Simulation summary

| formula | symmetry | functional | ΔHf [eV/atom] |
|---|---|---|---|
| orthorhombic Cd3MnTe4 | Pmm2 | r2SCAN | -0.57 |